Calculated properties

Mg2AgInSe4 [No. 121], at p = 2 GPa | GGA-PBEsol (remark: without LO-TO splitting) | top zone-centre optical mode: 295 cm-1
MgNi2AuN [No. 123] | GGA-PBEsol (remark: without LO-TO splitting) | top zone-centre optical mode: 623 cm-1
LaCoIrGe2 [I-4m2] | GGA-PBEsol (remark: without LO-TO splitting) | top zone-centre optical mode: 269 cm-1
Mg3SnTe4 [No. 166] | MACE-MPA-0 (machine-learned potential) (remark: without LO-TO splitting) | top zone-centre optical mode: 233 cm-1